DFT results

LiC (No. 71), Ca at the Li position, 1/16 substitution | PBEsol | lattice constant a 3.623 Å | lattice constant b 4.862 Å | mean distance from the doped site to its 7 nearest neighbours 2.525 Å | change in volume per atom 3.956 %
V3Al (Pm-3n), neutral V vacancy, 32-atom cell, V-rich | optB86b-vdW (remark: doubtful: it includes the strain energy of another functional's geometry) | formation energy 2.04 eV
ZnCdIn4O8 (No. 216) | revPBE+D3 (remark: doubtful: it includes the strain energy of another functional's geometry) | formation energy -1.50 eV/atom
InGaNAs (P3m1), (11-20) surface, 7.4 Å film | PBE | mean distance to the nearest neighbour 2.170 Å | distance between the film's outermost nuclei 6.950 Å | shortest distance between two atoms 1.924 Å